Calculated properties

formula	system	theory	remark	result
a-Si:H (10% H, H12Si108 cell)	reaction Si-Si + CH3OH → Si-OCH3 + H-Si of one molecule with one Si-Si bond, attack on Si with 4 Si neighbours at one 2.47 Å bond chosen for a low-lying transition state, the departing Si having 4 Si neighbours at 102°, 104° and 135° to the bond	r2SCAN on r2SCAN+rVV10 geometries	barely checked against measurements; a learned potential made the glass; other bonds change too; probably about 0.2 eV too low, to judge by coupled cluster on molecules; the highest of 3 saddles; includes the molecule's move from another atom, where it may react more easily	activation barrier (from the molecule's lowest state beside the bond) 0.98 eV
β-Si3N4 (0001) slab with 6.0 surface NH2 and 6.0 surface NH per square nanometer	etch step (*N)2(*NH)SiF + HCl(g) → (*N)(*NH)SiClF + *NH (HCl breaking the Si-N back bond (to *N)), simulation cell with a 1.50 nm² cross-section parallel to the surface	rev-vdW-DF2//r2SCAN+rVV10	r2SCAN+rVV10 missed its lab check on barriers; a higher saddle may lie on the way; the saddle covers only a later part of the step	activation barrier (from the adsorbed state) 2.52 eV; transition-state energy (relative to the separated reactants) 1.52 eV